First-principles data

Al₅HfCaSb₅ (space group Cm, #8), ε_biax = +0.5% in the (010) plane | GGA-PBEsol | lattice constant a 13.91 Å | b lattice parameter 3.975 Å | length of lattice vector c 11.05 Å | D_calc 5.840 g/cm³ | average nearest-neighbor distance ⟨dNN⟩ 2.815 Å | shortest Sb–neighbor distance in the first coordination shell 2.695 Å